We ran optB86b-vdW on LiNbF₆ (R3̄) and found that its density is 3.63 g/cm³ and its energy above competing phases is 32 meV/atom.
We ran DFT-r2SCAN on Sc₃Sb₅O₁₂ (I4̄3m) and found that its magnetic moment is 0.00 μB per atom.
We ran r2SCAN+rVV10 on Ba₂La₂GeSe₃ (Pmma) and found that its volume is 32.5 Å³ per atom.
We ran DFT-r2SCAN on a (110) slab of IrO₃ (Im3̄) and found that its surface energy is 0.66 J/m².